DFT results

Q: What does scalar-relativistic Hartree-Fock give for an isolated Rb⁰–Ag⁰ atom pair (lowest electronic state found, head-on collision, by centre-of-mass energy) (remark: not checked against measurements)?
A: The classical turning point at 1 eV is 2.443 Å, the classical turning point at 3 eV is 2.135 Å, the classical turning point at 10 eV is 1.770 Å, the classical turning point at 30 eV is 1.465 Å, the classical turning point at 100 eV is 1.160 Å and the classical turning point at 300 eV is 0.918 Å.

Task: estimate the scalar-relativistic LDA result for an isolated N⁰–Sc⁰ atom pair (lowest electronic state found, head-on collision, by centre-of-mass energy) (remark: not checked against measurements).
Answer: classical turning point at 1 eV 1.197 Å, classical turning point at 3 eV 1.155 Å, classical turning point at 10 eV 1.055 Å, classical turning point at 30 eV 0.910 Å, classical turning point at 100 eV 0.724 Å and classical turning point at 1000 eV 0.3405 Å

Q: What does scalar-relativistic ωB97M-V give for an isolated pair of neutral Ne and Mg atoms (lowest electronic state found, head-on collision, by centre-of-mass energy) (remark: not checked against measurements)?
A: The classical turning point at 1000 eV is 0.3266 Å and the classical turning point at 3000 eV is 0.1946 Å.

Q: What does scalar-relativistic CCSD(T) give for an isolated pair of neutral Br and Pt atoms (lowest electronic state found, head-on collision, by centre-of-mass energy) (remark: not checked against measurements; lacks spin-orbit coupling, which matters here)?
A: The classical turning point at 1 eV is 1.809 Å, the classical turning point at 3 eV is 1.740 Å, the classical turning point at 10 eV is 1.600 Å, the classical turning point at 30 eV is 1.410 Å and the classical turning point at 100 eV is 1.165 Å.

Task: estimate the scalar-relativistic ωB97M-V result for an isolated S⁰–Cl⁰ atom pair (lowest electronic state found, head-on collision, by centre-of-mass energy) (remark: not checked against measurements).
Answer: classical turning point at 1000 eV 0.4341 Å and classical turning point at 3000 eV 0.2704 Å

Q: What does scalar-relativistic CCSD(T) give for an isolated pair of neutral Ni and Pb atoms (lowest electronic state found, head-on collision, by centre-of-mass energy) (remark: not checked against measurements; lacks spin-orbit coupling, which matters here)?
A: The classical turning point at 1 eV is 1.868 Å, the classical turning point at 3 eV is 1.784 Å, the classical turning point at 10 eV is 1.617 Å and the classical turning point at 300 eV is 0.903 Å.

Task: estimate the scalar-relativistic LDA result for an isolated pair of neutral N and Cl atoms (lowest electronic state found, head-on collision, by centre-of-mass energy) (remark: not checked against measurements).
Answer: classical turning point at 1000 eV 0.322 Å and classical turning point at 3000 eV 0.1925 Å

Task: estimate the scalar-relativistic CCSD(T) result for an isolated pair of neutral Cu and Hf atoms (lowest electronic state found, head-on collision, by centre-of-mass energy) (remark: not checked against measurements).
Answer: classical turning point at 300 eV 0.854 Å